DFT results

Nb2CoNi3 in P6_3/mmc, No. 194
functional: r2SCAN meta-GGA
plasma frequency: 2.85 eV
rms Fermi velocity: 1.78 ×10⁵ m/s
resistivity times mean free path: 11.8 ×10⁻¹⁶ Ω m²
lowest plasma frequency: 2.76 eV
highest plasma frequency: 2.90 eV
resistivity times mean free path along best axis: 11.5 ×10⁻¹⁶ Ω m²

Mn in I-43m, No. 217
functional: r2SCAN meta-GGA
plasma frequency: 1.28 eV
rms Fermi velocity: 0.97 ×10⁵ m/s
resistivity times mean free path: 32.9 ×10⁻¹⁶ Ω m²
spin polarisation of current: -25 %

TiCr2B4 in Immm, No. 71
functional: r2SCAN meta-GGA
plasma frequency: 2.84 eV
rms Fermi velocity: 2.29 ×10⁵ m/s
resistivity times mean free path: 15.3 ×10⁻¹⁶ Ω m²
lowest plasma frequency: 2.59 eV
highest plasma frequency: 3.24 eV
resistivity times mean free path along best axis: 12.1 ×10⁻¹⁶ Ω m²

Sc5Pt4Cu in P4/mmm, No. 123
functional: r2SCAN meta-GGA
plasma frequency: 5.64 eV
rms Fermi velocity: 6.28 ×10⁵ m/s
resistivity times mean free path: 10.3 ×10⁻¹⁶ Ω m²
lowest plasma frequency: 3.30 eV
highest plasma frequency: 6.51 eV
resistivity times mean free path along best axis: 7.99 ×10⁻¹⁶ Ω m²

half-Heusler ErAuPb
functional: r2SCAN meta-GGA
plasma frequency: 0.39 eV
rms Fermi velocity: 2.30 ×10⁵ m/s
resistivity times mean free path: 812 ×10⁻¹⁶ Ω m²

Sc5PTe5 in C2/m, No. 12
functional: r2SCAN+rVV10
plasma frequency: 2.87 eV
rms Fermi velocity: 4.27 ×10⁵ m/s
resistivity times mean free path: 26.7 ×10⁻¹⁶ Ω m²
lowest plasma frequency: 2.42 eV
highest plasma frequency: 3.27 eV
resistivity times mean free path along best axis: 23.1 ×10⁻¹⁶ Ω m²

Sr3Ge4 in Immm, No. 71
functional: r2SCAN meta-GGA
plasma frequency: 3.48 eV
rms Fermi velocity: 5.64 ×10⁵ m/s
resistivity times mean free path: 24.6 ×10⁻¹⁶ Ω m²
lowest plasma frequency: 1.91 eV
highest plasma frequency: 5.08 eV
resistivity times mean free path along best axis: 12.8 ×10⁻¹⁶ Ω m²

Sc3Ru3GeP2 in P-62m, No. 189
functional: r2SCAN meta-GGA
plasma frequency: 3.88 eV
rms Fermi velocity: 5.81 ×10⁵ m/s
resistivity times mean free path: 20.0 ×10⁻¹⁶ Ω m²
lowest plasma frequency: 1.34 eV
highest plasma frequency: 6.44 eV
resistivity times mean free path along best axis: 7.53 ×10⁻¹⁶ Ω m²

Zr2Au2Zn15 in R-3m, No. 166
functional: r2SCAN meta-GGA
plasma frequency: 3.81 eV
rms Fermi velocity: 5.78 ×10⁵ m/s
resistivity times mean free path: 20.6 ×10⁻¹⁶ Ω m²
lowest plasma frequency: 3.71 eV
highest plasma frequency: 3.86 eV
resistivity times mean free path along best axis: 19.8 ×10⁻¹⁶ Ω m²

ScNbAl2 in P4/mmm, No. 123
functional: r2SCAN meta-GGA
plasma frequency: 4.73 eV
rms Fermi velocity: 4.55 ×10⁵ m/s
resistivity times mean free path: 10.6 ×10⁻¹⁶ Ω m²
lowest plasma frequency: 4.71 eV
highest plasma frequency: 4.74 eV
resistivity times mean free path along best axis: 10.4 ×10⁻¹⁶ Ω m²

SrMg2Al9 in R-3m, No. 166
functional: r2SCAN meta-GGA
plasma frequency: 6.00 eV
rms Fermi velocity: 7.86 ×10⁵ m/s
resistivity times mean free path: 11.5 ×10⁻¹⁶ Ω m²
lowest plasma frequency: 5.78 eV
highest plasma frequency: 6.42 eV
resistivity times mean free path along best axis: 10.2 ×10⁻¹⁶ Ω m²

Y3GeC in Cmcm
functional: r2SCAN meta-GGA
plasma frequency: 2.71 eV
rms Fermi velocity: 4.13 ×10⁵ m/s
resistivity times mean free path: 32.4 ×10⁻¹⁶ Ω m²
lowest plasma frequency: 1.06 eV
highest plasma frequency: 4.24 eV
resistivity times mean free path along best axis: 14.7 ×10⁻¹⁶ Ω m²

Y6BiSb2Se3 in C2/m, No. 12
functional: r2SCAN+rVV10
plasma frequency: 3.90 eV
rms Fermi velocity: 6.37 ×10⁵ m/s
resistivity times mean free path: 21.4 ×10⁻¹⁶ Ω m²
lowest plasma frequency: 3.71 eV
highest plasma frequency: 4.17 eV
resistivity times mean free path along best axis: 19.2 ×10⁻¹⁶ Ω m²

InTi5Se8 in C2/m, No. 12
functional: r2SCAN meta-GGA
plasma frequency: 1.35 eV
rms Fermi velocity: 2.16 ×10⁵ m/s
resistivity times mean free path: 64.5 ×10⁻¹⁶ Ω m²
lowest plasma frequency: 0.62 eV
highest plasma frequency: 2.07 eV
resistivity times mean free path along best axis: 29.9 ×10⁻¹⁶ Ω m²

RhIrPt in P3m1, No. 156
functional: r2SCAN meta-GGA
plasma frequency: 7.82 eV
rms Fermi velocity: 5.06 ×10⁵ m/s
resistivity times mean free path: 4.52 ×10⁻¹⁶ Ω m²
lowest plasma frequency: 6.86 eV
highest plasma frequency: 8.26 eV
resistivity times mean free path along best axis: 4.11 ×10⁻¹⁶ Ω m²

Ti4RhC2S in P-6m2, No. 187
functional: r2SCAN meta-GGA
plasma frequency: 3.12 eV
rms Fermi velocity: 4.25 ×10⁵ m/s
resistivity times mean free path: 23.7 ×10⁻¹⁶ Ω m²
lowest plasma frequency: 1.90 eV
highest plasma frequency: 3.57 eV
resistivity times mean free path along best axis: 18.3 ×10⁻¹⁶ Ω m²

ScIn in P4/mmm, No. 123
functional: r2SCAN meta-GGA
plasma frequency: 3.97 eV
rms Fermi velocity: 4.93 ×10⁵ m/s
resistivity times mean free path: 17.3 ×10⁻¹⁶ Ω m²
lowest plasma frequency: 3.80 eV
highest plasma frequency: 4.05 eV
resistivity times mean free path along best axis: 16.6 ×10⁻¹⁶ Ω m²

Ba3Pd4Ge2 in C2/m, No. 12
functional: r2SCAN meta-GGA
plasma frequency: 3.19 eV
rms Fermi velocity: 3.95 ×10⁵ m/s
resistivity times mean free path: 21.7 ×10⁻¹⁶ Ω m²
lowest plasma frequency: 1.23 eV
highest plasma frequency: 4.49 eV
resistivity times mean free path along best axis: 12.6 ×10⁻¹⁶ Ω m²

cubic NaWO3
functional: r2SCAN+U
plasma frequency: 3.58 eV
rms Fermi velocity: 5.67 ×10⁵ m/s
resistivity times mean free path: 23.5 ×10⁻¹⁶ Ω m²

TaPdPt6 in P4/mmm
functional: r2SCAN meta-GGA
plasma frequency: 4.96 eV
rms Fermi velocity: 3.95 ×10⁵ m/s
resistivity times mean free path: 9.04 ×10⁻¹⁶ Ω m²
lowest plasma frequency: 4.81 eV
highest plasma frequency: 5.03 eV
resistivity times mean free path along best axis: 8.74 ×10⁻¹⁶ Ω m²

Y2Rh5ZnGa2 in P4/mbm, No. 127
functional: r2SCAN meta-GGA
plasma frequency: 3.83 eV
rms Fermi velocity: 4.54 ×10⁵ m/s
resistivity times mean free path: 15.9 ×10⁻¹⁶ Ω m²
lowest plasma frequency: 3.16 eV
highest plasma frequency: 4.90 eV
resistivity times mean free path along best axis: 9.53 ×10⁻¹⁶ Ω m²

CaEu3V4O12 in Pm
functional: r2SCAN+U
plasma frequency: 0.56 eV
rms Fermi velocity: 0.41 ×10⁵ m/s
resistivity times mean free path: 82.0 ×10⁻¹⁶ Ω m²
lowest plasma frequency: 0.12 eV
highest plasma frequency: 0.77 eV
resistivity times mean free path along best axis: 49.2 ×10⁻¹⁶ Ω m²

Ni12SnSb3 in P4/mmm
functional: r2SCAN meta-GGA
plasma frequency: 3.24 eV
rms Fermi velocity: 2.57 ×10⁵ m/s
resistivity times mean free path: 13.4 ×10⁻¹⁶ Ω m²
lowest plasma frequency: 2.80 eV
highest plasma frequency: 3.44 eV
resistivity times mean free path along best axis: 11.5 ×10⁻¹⁶ Ω m²

BaPt2Zn9 in I4_1/amd, No. 141
functional: r2SCAN meta-GGA
plasma frequency: 3.32 eV
rms Fermi velocity: 3.73 ×10⁵ m/s
resistivity times mean free path: 19.0 ×10⁻¹⁶ Ω m²
lowest plasma frequency: 3.22 eV
highest plasma frequency: 3.50 eV
resistivity times mean free path along best axis: 16.8 ×10⁻¹⁶ Ω m²

YScRu2 in Fm-3m, No. 225
functional: r2SCAN meta-GGA
plasma frequency: 6.40 eV
rms Fermi velocity: 6.79 ×10⁵ m/s
resistivity times mean free path: 8.61 ×10⁻¹⁶ Ω m²

La2Mg3In4 in Cmce, No. 64
functional: r2SCAN meta-GGA
plasma frequency: 2.83 eV
rms Fermi velocity: 4.03 ×10⁵ m/s
resistivity times mean free path: 26.7 ×10⁻¹⁶ Ω m²
lowest plasma frequency: 2.47 eV
highest plasma frequency: 3.08 eV
resistivity times mean free path along best axis: 22.5 ×10⁻¹⁶ Ω m²

Ca3EuV4O12 in Pm, No. 6
functional: r2SCAN+U
plasma frequency: 1.26 eV
rms Fermi velocity: 1.51 ×10⁵ m/s
resistivity times mean free path: 78.2 ×10⁻¹⁶ Ω m²
lowest plasma frequency: 0.05 eV
highest plasma frequency: 1.68 eV
resistivity times mean free path along best axis: 39.6 ×10⁻¹⁶ Ω m²

Ca2Ir3PtGe4 in P-4m2
functional: r2SCAN meta-GGA
plasma frequency: 3.77 eV
rms Fermi velocity: 4.15 ×10⁵ m/s
resistivity times mean free path: 16.4 ×10⁻¹⁶ Ω m²
lowest plasma frequency: 2.34 eV
highest plasma frequency: 4.31 eV
resistivity times mean free path along best axis: 13.0 ×10⁻¹⁶ Ω m²

Mg4Ir2In5 in P2/m
functional: r2SCAN meta-GGA
plasma frequency: 4.85 eV
rms Fermi velocity: 7.08 ×10⁵ m/s
resistivity times mean free path: 15.8 ×10⁻¹⁶ Ω m²
lowest plasma frequency: 4.36 eV
highest plasma frequency: 5.19 eV
resistivity times mean free path along best axis: 14.6 ×10⁻¹⁶ Ω m²

Ba5Sn2Bi5 in C2/m, No. 12
functional: r2SCAN+rVV10
plasma frequency: 1.59 eV
rms Fermi velocity: 3.42 ×10⁵ m/s
resistivity times mean free path: 72.1 ×10⁻¹⁶ Ω m²
lowest plasma frequency: 0.84 eV
highest plasma frequency: 2.02 eV
resistivity times mean free path along best axis: 45.5 ×10⁻¹⁶ Ω m²

La2Cu2Al in P4/mbm, No. 127
functional: r2SCAN meta-GGA
plasma frequency: 3.27 eV
rms Fermi velocity: 3.71 ×10⁵ m/s
resistivity times mean free path: 17.9 ×10⁻¹⁶ Ω m²
lowest plasma frequency: 3.01 eV
highest plasma frequency: 3.74 eV
resistivity times mean free path along best axis: 13.4 ×10⁻¹⁶ Ω m²

Ba2PtAuAl4 in Amm2, No. 38
functional: r2SCAN meta-GGA
plasma frequency: 3.76 eV
rms Fermi velocity: 5.14 ×10⁵ m/s
resistivity times mean free path: 19.5 ×10⁻¹⁶ Ω m²
lowest plasma frequency: 2.68 eV
highest plasma frequency: 4.52 eV
resistivity times mean free path along best axis: 14.3 ×10⁻¹⁶ Ω m²